Calculated properties

With LAK on r2SCAN geometries, we obtain for an O atom (neighbours Ga at 1.85 Å (which has 4 O), Zn at 2.00 Å (4 O), In at 2.09 Å (6 O), Zn at 2.14 Å (5 O); 2.42 Å from the defect) at interstitial H (charge -1; as H on metal; nearest metals Zn at 1.6 Å, Zn at 1.7 Å, Ga at 2.5 Å, Ga at 2.8 Å and In at 3.5 Å) in InGaZnO4 in the amorphous phase (remark: such values missed their lab check; a learned potential made the glass; usually not the lowest form at this charge; includes a lasting rearrangement of the glass) a ¹⁷O quadrupolar coupling constant C_Q of -2.25 MHz and a quadrupolar asymmetry parameter ηQ of 0.30.

With HSE06 on r2SCAN geometries, we obtain for an O atom (bonded to 1 In and 3 Zn; 2.88 Å from the defect) at interstitial H (charge -1; as H on metal; nearest metals In at 2.0 Å, In at 2.1 Å, Zn at 2.4 Å, Zn at 2.6 Å and Zn at 2.7 Å) in amorphous In-Zn oxide (In:Zn = 1:3) (remark: such values missed their lab check; a learned potential made the glass; usually not the lowest form at this charge) a ¹⁷O quadrupolar coupling constant C_Q of -2.74 MHz.